Calculated properties

r²SCAN ΔSCF on r²SCAN+rVV10 geometries run on (-111)-oriented monoclinic HfO2 with a hydroxylated surface holding 2.3 terminal OH, 2.3 bridged OH and 2.3 H2O per square nanometre, C atom (bonded to O and 2 C; one of 2 alike) of intact adsorbed acetylacetone (enol), coverage 0.76 per nm² (remark: not checked against measurements; at best metastable, as a reacted form is lower) finished: initial-state part of the C 1s shift (relative to C bonded to O and 2 C in gaseous Hacac, C-O 1.25 Å, C-C 1.43 to 1.50 Å) = 1.36 eV
binary-encounter-Bethe (BEB) theory on G0W0 levels//ωB97X-D3(BJ) run on gaseous Al(SiH3)Cl2, name: dichloro(silyl)aluminium (remark: not checked against measurements) finished: total electron impact ionisation cross-section at 12 eV = 0.219 Å², total electron impact ionisation cross-section at 15 eV = 2.18 Å², total electron impact ionisation cross-section at 20 eV = 6.01 Å², total electron impact ionisation cross-section at 30 eV = 10.8 Å², total electron impact ionisation cross-section at 50 eV = 14.0 Å², total electron impact ionisation cross-section at 70 eV = 14.2 Å²